Computed values

## perrhenyl fluoride (ReO3F) (space group P2/c)
r2SCAN+rVV10 results
net magnetization: 0.00 μB per atom

## RuBa2H6 (space group Fm-3m)
r2SCAN results
net magnetization: 0.00 μB per atom

## Ge3SiO4Se4 (space group P-4)
r2SCAN results
net magnetization: 0.00 μB per atom

## ordered CsSn0.5Ge0.5 (space group I-4c2)
r2SCAN results
net magnetization: 0.00 μB per atom

## Zr3Al2 (space group P42/mnm)
r2SCAN results
remark: the magnetic order is undecided
net magnetization: 0.05 μB per atom

## CoS (space group P63mc)
r2SCAN results
net magnetization: 0.00 μB per atom

## Cu2Sb-type manganese aluminum germanide
r2SCAN results
net magnetization: 0.80 μB per atom
lab value: saturation moment per atom 0.567 μB (Cu2Sb type)

## PdK2H6 (space group Fm-3m)
r2SCAN+rVV10 results
net magnetization: 0.00 μB per atom

## Ba3Ge (space group Cmcm)
r2SCAN+rVV10 results
net magnetization: 0.00 μB per atom

## NaCu2SiS2F3 (space group P-4)
HSE06 results
net magnetization: 0.00 μB per atom

## CsSrAsSe4 (space group P212121)
r2SCAN+rVV10 results
net magnetization: 0.00 μB per atom

## NiCoB (space group Fmmm)
r2SCAN results
net magnetization: 0.00 μB per atom

## Ga2Ir2NbTaLi2 (space group R3m)
r2SCAN+rVV10 results
net magnetization: 0.00 μB per atom

## Sn2Ga6GeSe9 (space group P31m)
r2SCAN+rVV10 results
net magnetization: 0.00 μB per atom

## bismuth (Bi) (space group Im-3m)
r2SCAN+rVV10 results
net magnetization: 0.00 μB per atom

## La2Y (space group Cmcm)
PBEsol results
net magnetization: 0.00 μB per atom